DFT results

## pyrite-type RuS2, under biaxial strain of -1.5% in the (001) plane
HSE06@PBE results
calculated min. direct gap: 2.112 eV
measured: unstrained RuS2 (Pa-3): smallest direct gap 1.85 eV